First-principles data

Task: estimate the DD-RSH-CAM+SOC result for Mg2Al2S3Te2 [P-3m1, #164].
Answer: calculated smallest valence-to-conduction band gap at the same k-point 4.048 eV